[r2SCAN meta-GGA] CoAl3 (space group Cmcm): e-ph coupling constant = 0.314, electron mean free path at room temperature = 8.908 nm
[DFT (PBEsol)] monoclinic Ag2Al5 (space group C2/m), cell parameters taken from Co2Al5: e-ph coupling constant = 0.306, electron mean free path at room temperature = 16.75 nm
[r2SCAN meta-GGA] orthorhombic NbMo5 (space group Cmmm), cell parameters taken from VMo5: e-ph coupling constant = 0.306, electron mean free path at room temperature = 16.51 nm
[r2SCAN meta-GGA] monoclinic LaNiAl (space group C2/m): e-ph coupling constant = 0.364, electron mean free path at room temperature = 6.065 nm